Calculated properties

Cu3Co3Te2O12 (I2_13) was studied in r2SCAN+U, where its magnetisation equals 0.32 T.
C6H9N2O5P (Cc) was studied in HSE06, where its calculated least direct gap equals 4.59 eV and its calculated band gap with spin-orbit coupling equals 4.55 eV.
Sc2SnN (R-3m) was studied in r²SCAN, where its field gradient Vzz (Sc) equals 1.03 ×10²¹ V/m², its field gradient's asymmetry (Sc) equals 0.00, its quadrupole coupling size (Sc) equals 5.50 MHz, its highest NQR line (Sc) equals 1.18 MHz, its field gradient Vzz (Sn) equals -34.0 ×10²¹ V/m² and its field gradient's asymmetry (Sn) equals 0.00.
Within r²SCAN, PdAu3Zn2 (C2/m) is found to have a permittivity at 633 nm (ε1) of -13 and a permittivity at 633 nm (ε2) of 11.
Mn3Ni3As2P (P-62m) was studied in r²SCAN, where its electrons per atom (filled shells, As 4p) equals 4.1, its band centre from the Fermi level (filled shells, As 4p) equals -4.78 eV, its electrons per atom (filled shells, P 3p) equals 4.0 and its band centre from the Fermi level (filled shells, P 3p) equals -5.39 eV.
La4AsPS2 (P2/m) was studied in r2SCAN+rVV10, where its states at the Fermi level equals 0.36 per eV per atom.
C14H9Cl3N2 (P-1) was studied in r2SCAN+rVV10 shifted to the HSE06 gap, where its refractive index at 589 nm (at 18° from b) equals 1.73, its refractive index at 589 nm (at 41° from a) equals 1.91 and its refractive index at 589 nm (at 25° from c) equals 2.04.
Ba2IrIn6 (P-3m1) was studied in r²SCAN, where its interband ε2 (0.5 eV) equals 89, its interband ε2 (0.75 eV) equals 56, its interband ε2 (1 eV) equals 47, its interband ε2 (1.25 eV) equals 28, its interband ε2 (1.5 eV) equals 24 and its interband ε2 (2 eV) equals 17.
Within r²SCAN, ScCu3Si2 (Immm) is found to have a permittivity at 633 nm (ε1) of 4.8 and a permittivity at 633 nm (ε2) of 25.
Within r²SCAN, W2CoRh (P4/mmm) is found to have a magnetic moment of 0.00 μB per atom.
BaAgAs (P6_3/mmc) was studied in r2SCAN+rVV10, where its electron density of states mass equals 0.13 m_e, its effective density of conduction states at 300 K equals 1.2e+18 per cm³, its distance to the next conduction band equals 0.05 eV, its hole mass equals 0.19 m_e, its hole density of states mass equals 0.37 m_e and its effective density of valence states at 300 K equals 5.7e+18 per cm³.
Sr2SnS4 (Cmmm) was studied in r2SCAN+rVV10, where its bulk over shear modulus equals 1.71, its longitudinal sound speed equals 4.75 km/s, its transverse sound speed equals 2.72 km/s, its mean sound speed equals 3.02 km/s, its Debye temperature equals 294 K and its minimum lattice thermal conductivity equals 0.61 W/(m K).